| Formula | Space group | Theory | Result | measured |
|---|---|---|---|---|
| cadmium selenide CdSe | R3m, rhombohedral | mBJ | orientationally averaged effective hole mass (harmonic average) 0.410 m_e | CdSe (P63mc): hole mass = 0.6 m_e (density-of-states) |
| vanadium carbide V3C | Pnma, orthorhombic | PBEsol | D(E) averaged from about 0.4 eV below to about 0.4 eV above EF 0.818 states/eV per atom; ΔE relative to Cmcm 10.07 meV/atom | - |